Calculated properties

Compound; Space group; Case; Method; Volume [Å³/atom]
TaNb2WCo8; R3m; spins ferromagnetic; DFT-PBE; 12.5